Simulation summary

- tetradymite (Bi$_{2}$Te$_{2}$S) (space group R$\bar{3}$m): r2SCAN+D3 net magnetic moment 0.00 μB per atom
- NaSmNiO4 (space group I4mm): r2SCAN (remark: 4f moments left out) net magnetic moment 0.00 μB per atom